r²SCAN gives Si migration by the interstitial mechanism in TaB2 (P6/mmm) a Si magnetic moment in the lowest-energy configuration of 0 Bohr magnetons, a defect relaxation volume in the ground state of 20.3 Å^3 and a minimum Si-B distance in the ground state of 1.93 Å.